{"formula": "Sc5C", "sg": "R-3m", "case": "under +4.5% shear between [11-20] and [1-100]", "xc": "PBEsol", "DOS near EF (about ±0.2 eV) [states/eV per atom]": 1.346, "total energy per atom referenced to zero strain [meV atom⁻¹]": 5.545, "tangential stress [GPa]": 1.896}
{"formula": "Ti3Mn2Pd", "sg": "P4/mmm", "case": "fixed Hf3Mn2Pd cell", "xc": "BEEF-vdW", "remark": "doubtful: the average over energy may be far from the value at the Fermi level itself, and can even change the other way", "DOS near EF (about ±0.2 eV) [states/eV per atom]": 0.523}